DFT results

When Ba2Pt6BSb (R-3m) is calculated with r2SCAN, the lattice constant a is 6.119 Å and the lattice constant c is 18.87 Å.

When ordered Sr4Te1.5Se1.5 (C2/m) is calculated with PET-OMAD-S (machine-learned potential), the transverse speed of sound in a polycrystal is 1.987 km/s and the elastic Debye temperature is 197.2 K.

We ran r2SCAN on a (010)-oriented Hf4CN surface (Cmmm) (15.1 Å thick) and found that its calculated band gap is 0.00 eV.

We ran MACE-MPA-0 (machine-learned potential) on a sheet of Ta2CSb2 (R-3m) (thickness 1 layer) (remark: doubtful: it includes the strain energy of another functional's geometry) and found that its formation energy is -0.34 eV/atom.

We ran PET-OMat-S (machine-learned potential) on ZrTa2Al4 (I4/mmm) and found that its lowest optical phonon at the zone centre (negative if imaginary) is 113.6 cm⁻¹.

We ran vdW-DF on Nb3S4 (P-3m1) (remark: doubtful: it includes the strain energy of another functional's geometry) and found that its formation energy is -1.13 eV/atom.

We ran WC on Sb on the Al site in CsCl-type NiAl (substituted fraction x = 1/16) and found that its density of states within about 0.4 eV of the Fermi level is 0.410 states/eV per atom.

When the (100) surface of FePtNi2 (I4/mmm) (5.5 Å film) is calculated with HSE06 (remark: doubtful: the cells may be in different spin or electronic states, so their differences needn't come from the stated change), the density of states within about 0.2 eV of the Fermi level is 0.283 states/eV per atom, the spin polarisation near the Fermi level is -4.42 % and the largest spin moment on one atom is 3.619 μB.

When Am (I4/mmm) is calculated with PBEsol, the density of states within about 0.4 eV of the Fermi level is 2.104 states/eV per atom and the largest spin moment on one atom is 6.063 μB.

When rhombohedral BaTiO3 is calculated with HSE06, the calculated widest gap near the Fermi level is 4.107 eV and the calculated gap between filled and empty levels is 4.107 eV. In experiments on BaTiO3 (perovskite, P4mm), the band gap is 3.3 eV (approximate).

We ran TASK on a sheet of SbP (R3m) (thickness 1 layer) (remark: doubtful) and found that its ionization energy is 5.32 eV.

We ran r2SCAN on Pb on the In site in InGaS3 (P61) (substituted fraction x = 1/6) and found that its lattice constant a is 6.805 Å, its lattice constant c is 18.18 Å, its mean distance from the doped site to its 5 nearest neighbours is 2.783 Å and its change in volume per atom is 1.384 %.

When Sc2Au3In (P-3m1) is calculated with HSE06, the density of states within about 0.4 eV of the Fermi level is 0.400 states/eV per atom.

When a (10-10)-oriented Nb2PtAl3 surface (P63/mmc) (13.5 Å thick) is calculated with r2SCAN, the calculated band gap is 0.00 eV.

When Re substituting for Sb (next to 6 Se) in Sb2Se2Te (R3m) (25% Re) is calculated with PBEsol (remark: doubtful), the net spin moment of the cell is 0.105 μB and the largest spin moment on one atom is 0.096 μB.

We ran PBEsol on CrAl4 (I4/m) and found that its lowest optical phonon at the zone centre (negative if imaginary) is 215.7 cm⁻¹.

When Ag on the Au site in K3NaAu2Bi2 (Pm) (Ag doping level: 12.5%) is calculated with HSE06, the lattice constant a is 6.404 Å, the lattice constant b is 6.447 Å, the lattice constant c is 6.832 Å, the mean distance from the doped site to its 2 nearest neighbours is 2.788 Å and the change in volume per atom is 0.688 %.

We ran HSE06 on a (001)-oriented Ag3Cu surface (P4/nmm) (15.3 Å thick) and found that its calculated band gap is 0.00 eV.

When a (10-10)-oriented CoAl6Ge2 surface (P-62m) (23.0 Å thick) is calculated with HISS, the work function is 3.94 eV.

We ran r2SCAN on the (001) surface of Nb2Pt3 (Immm) (21.2 Å film) and found that its density of states within about 0.2 eV of the Fermi level is 0.863 states/eV per atom.

When ordered WSe0.5Te1.5 (P21/m) is calculated with r2SCAN+rVV10, the volume is 24.7 Å³/atom.

When a neutral Ag-on-Na antisite in NaAg3S2 (Fd-3m) (24-atom cell, from the pure elements) is calculated with r2SCAN, the formation energy is 2.24 eV.

When Hf5ZrC3O2 (P1) is calculated with MACE-MPA-0 (machine-learned potential), the volume is 13.3 Å³/atom.

When the (100) surface of CaMnOS (Cmc21) (3.7 Å film) is calculated with r2SCAN+rVV10 (remark: not the ground state; doubtful: the cells may differ in a second way, such as a distortion that only some of them made, so their differences needn't come from the stated change), the ionization energy is 3.97 eV.

We ran BEEF-vdW on La8P4SeS2 (C2/m) and found that its volume is 28.8 Å³/atom.

We ran r2SCAN on a neutral vacancy on the Te sublattice in CdZn2S2Te (P3m1) (pure-element reservoirs, 24-atom supercell) and found that its formation energy is 3.26 eV.

When La6Rh10Pt2Ga3As9 (C2) (intermediate pair configuration) is calculated with PET-MAD-S 1.6 (machine-learned potential) (remark: doubtful: the cells may differ in a second way, such as a distortion that only some of them made, so their differences needn't come from the stated change), the interaction energy of the pair (negative for attraction) is -0.064 eV.

When a neutral vacancy on the O sublattice (site 2 of 4) in La3CuO6 (Cmc21) (40 atoms per supercell) is calculated with HSE06 (remark: doubtful), the calculated widest gap near the Fermi level is 2.025 eV.

When Sb on the B site in AgBC4N4 (P-43m) (substituted fraction x = 1/4) is calculated with MACE-MPA-0+D3(BJ) (machine-learned potential), the substitution energy is 3.47 eV.

We ran r2SCAN on Ti on the Sn site in rocksalt SnSe (Fm-3m) (substituted fraction x = 1/16) and found that its net spin moment of the cell is 1.942 μB and its largest spin moment on one atom is 1.539 μB.

We ran PBEsol on a neutral Cu vacancy in CuInSn2 (P4/mmm) (32-atom cell, from the pure elements) and found that its formation energy is -0.21 eV.

When the (100) surface of Hf2Zn (I4/mmm) (11.2 Å film) is calculated with LDA, the density of states within about 0.2 eV of the Fermi level is 1.118 states/eV per atom.